## orthorhombic W3Ta [#71]
PET-OMAD-S (machine-learned potential) results
formation energy from the elements: -0.07 eV per atom

## Cu4Ge2Se3S3 [Pmm2], 2 + 2 superlattice
r²SCAN results
formation energy from the elements: -0.35 eV per atom

## hexagonal SnNi2Gd2Ge [#187], 1 + 1 superlattice
PET-OMat-S (machine-learned potential) results
formation energy from the elements: -0.65 eV per atom

## Zn2Cd2S2SeTe [P-4], 2 + 2 superlattice
r²SCAN results
formation energy from the elements: -0.75 eV per atom

## orthorhombic GaAlCuCo2Ti [#26], 2 + 2 superlattice
PBEsol results
formation energy from the elements: -0.39 eV per atom

## A15 triniobium germanide
r²SCAN results
formation energy from the elements: -0.33 eV per atom

## LiTlCl4 [C2/m]
LDA results
formation energy from the elements: -1.31 eV per atom

## cubic triiron silicide [#223]
HSE06 results
remark: doubtful
formation energy from the elements: -0.21 eV per atom
experimental value: Fe3Si (Fm-3m): formation enthalpy -93.8 kJ/mol (298 K)